Formula  Space group  Method  Directionally averaged long-wavelength refractive index
Mg3P2  P-3m1  PBEsol  3.050